DFT results

Crystal, Space group, Theory, Remark, Result
tI32-BaGe3, -, r2SCAN, -, real part of the dielectric function at 633 nm -2.1; imaginary part of the dielectric function at 633 nm 14
Rh2InP, Pmmn, r2SCAN, "metallic, and in good metals electrons carry most of the heat", "electronic contribution to the thermal conductivity (WF law, PBEsol, 300 K) 49 W m⁻¹ K⁻¹; ratio of bulk to shear moduli (K/G) 2.35; longitudinal sound velocity vL 5.27 km/s; shear wave velocity 2.75 km/s; Debye sound velocity vD 3.08 km/s; Debye temperature 361 K; minimum phonon thermal conductivity 0.93 W m⁻¹ K⁻¹"
Sc2RuGe2, C2/m, r2SCAN, -, interband contribution to ε2 at 0.5 eV 30; interband contribution to ε2 at 0.75 eV 35; interband contribution to ε2 at 1 eV 30; interband contribution to ε2 at 1.25 eV 25; interband contribution to ε2 at 1.5 eV 21; interband contribution to ε2 at 2 eV 16
La5Ni2Au2, Cmce, r2SCAN, -, ⟨V_Bader⟩(La) 24.7 Å³; ⟨V_Bader⟩(Ni) 23.8 Å³; ⟨V_Bader⟩(Au) 34.7 Å³